According to DFT-r2SCAN, YPt5Al2 [I4/mmm] has a maximum phonon wavenumber of 390 cm^-1, an average phonon frequency of 163 cm^-1, a Debye temperature from the mean phonon frequency of 313 K, a largest phonon band gap of 62 cm^-1, a vibrational zero-point energy of 30.3 meV atom⁻¹ and a cv at 298 K of 0.167 J/g·K.
At the DFT-HSE06 level, Pr2CoTiO6 [P21/c, monoclinic] shows an ion-clamped dielectric constant of 4.80, a refractive index of 2.19, a birefringence of 0.027, a sub-gap reflectivity R of 0.139 and an electronic polarisability of 16.3 Å³ per formula unit.
At the DFT-r2SCAN level, HoOF [R-3m] (at 300 K) shows a cubic anharmonicity of the forces at classical thermal amplitudes as a percentage of the harmonic term of 15, a percent of heat-carrying phonon scattering due to four-phonon processes of 5 and a coherence contribution to lattice thermal conductivity in percent of 5.
According to DFT-r2SCAN, Ta2RuPtSn2 [I-42d, tetragonal] has a mean phonon frequency ⟨ω⟩ for Ta atoms of 138 cm^-1, a mean phonon frequency ⟨ω⟩ for Ru atoms of 207 cm^-1, a mean phonon frequency ⟨ω⟩ for Pt atoms of 134 cm^-1 and a mean phonon frequency ⟨ω⟩ for Sn atoms of 160 cm^-1.
At the DFT-r2SCAN level, lithium tungsten oxide-IV shows a cv at 298 K of 0.487 J/g·K.
At the DFT-r2SCAN level, LaHfF7 [P21, monoclinic] shows a refractive index n for polarisation along θ = 82° from z, φ = 0° from x of 1.476, a n (E ∥ b) of 1.477 and a refractive index n for polarisation along θ = 8° from z, φ = 180° from x of 1.485.
At the DFT-r2SCAN level, M-europium orthotantalate shows a root-mean-square displacement of Eu along one axis at 298 K of 0.064 Å, a root-mean-square displacement of Ta along one axis at 298 K of 0.059 Å and a root-mean-square displacement of O along one axis at 298 K of 0.079 Å.
According to r²SCAN with spin–orbit coupling, holes in glaserite-type K3ScV2O8 has a S at carrier concentration 1e+18 cm⁻³ and T = 300 K of 756 uV/K, a S at carrier concentration 1e+19 cm⁻³ and T = 300 K of 558 uV/K, a S at carrier concentration 1e+20 cm⁻³ and T = 300 K of 361 uV/K and a S at carrier concentration 1e+21 cm⁻³ and T = 300 K of 170 uV/K.